Simulation summary

formula, space group, system, method, remark, ω_max(Γ) [1/cm]
Y3ZnAl3Si2, "P-62m, #189", -, hybrid DFT (HSE06), without LO-TO splitting, 296
K2SrI4, "C2/m, #12", -, DFT (r2SCAN), without LO-TO splitting, 136
CaLaNi2Si4, "Amm2, #38", +3% biaxial strain in the (100) plane, DFT (r2SCAN), without LO-TO splitting, 381
TiAu4, I4/m, "+2.4% biaxial strain in the (110) plane, other dimensions held", DFT (r2SCAN), without LO-TO splitting, 179